Calculated properties

When LiBaLaTeO6 in F-43m, no. 216 is calculated with r2SCAN meta-GGA, the enthalpy of formation is -2.49 eV per atom.
When SmKO2 in P63/mmc, no. 194 is calculated with DFT (PBEsol), the lattice parameter a is 3.577 Å, the unit cell dimension c is 14.14 Å, the ρ_calc is 4.692 g cm⁻³ and the mean NN distance is 2.363 Å. When SmKO2 (α-NaFeO2 type, R-3m) is measured, the density is 5.43 g/cm³ (powder, directly measured, not X-ray density).
We ran GLLB-SC on beta-NaS in P63/mmc (+3% biaxial strain in the (0001) plane) and found that its theoretical bandgap is 3.01 eV.
We ran DFT-LDA on ordered Hf0.5Zr0.5Cl2F2 in P2, no. 3 and found that its theoretical min. direct gap is 3.615 eV.
We ran mBJ on Zn3SiO5 in P4/nmm, no. 129 and found that its theoretical bandgap is 3.64 eV.
We ran DFT (PBEsol) on ordered ScIn0.5Al0.5O3 in R3, no. 146 (-2% biaxial strain in the (0001) plane) and found that its strain energy Es is 11.69 meV per atom and its ⟨σ∥⟩ (tension positive) is -8.383 GPa.
We ran rSCAN on CrB-type HfAl in Cmcm and found that its DOS within ~0.2 eV of EF is 0.518 states/eV per atom and its ⟨vF⟩ is 5.157 10⁵ m/s.
We ran WC on KLaSn2S6 in P4/mmm, no. 123 and found that its enthalpy of formation is -0.96 eV per atom.